Calculated properties

orthorhombic Ba₂SnTiO₆ [Amm2, #38] / GGA-PBEsol / mean electron effective mass: 0.41 electron masses
orthorhombic Sc₂InAlN₄ [Pmm2, #25] / rev-vdW-DF2 / mean electron effective mass: 0.54 electron masses
rhombohedral In₂SeS [R3m, #160], free-standing 2D crystal, 1 ML / LDA / mean electron effective mass: 0.20 electron masses
Y3InO6 [Pc] / GGA-PBEsol / mean electron effective mass: 0.44 electron masses